| formula | case | method | remark | result |
|---|---|---|---|---|
| hydroxylated anatase TiO2(001), with 4.7 terminal OH per nm² | Ti atom (in C4H12N2Ti; bonded to 2 N, and to 3 O of the surface) of the adsorbed product of the step O-H* + O-Ti(NMe2)3* → (O)2Ti(NMe2)2* + HNMe2 (earlier: Ti(NMe2)4 binds at O-H and loses NMe2 as HNMe2), coverage 0.78 per nm² | PBEsol ΔSCF on r2SCAN+rVV10 geometries | its lab check passed, but had no case like this; the real surface's full reconstruction is left out; its calibration, in a metal, may not carry over; the product may have lower forms; less sure for a transition metal in a compound | Ti 2p3/2 core-electron binding energy (CEBE) from the adsorbate-free substrate's vacuum level on a scale anchored to one measured line 461.99 eV |
| bare (100) face of TiN | surface Ti atom (bonded to 5 N and H; 0.1 Å below the adsorbate-free surface's top heavy atom) beside intact adsorbed Ta(NMe2)5, adsorbed at a surface density of 0.86 × 10¹⁴ per cm² | PBEsol ΔSCF on r2SCAN+rVV10 geometries | its lab check passed, but had no case like this; its calibration, in a metal, may not carry over | Ti 2p3/2 core-electron binding energy (CEBE) from E_F on a scale anchored to one measured line 454.74 eV |